First-principles data

[HSE06 hybrid DFT] Sr2Pb7O16 (space group R-3, #148): theoretical E_g = 0.76 eV
[r2SCAN meta-GGA] La2AuGa3 (space group Pmm2, #25): theoretical E_g = 0.00 eV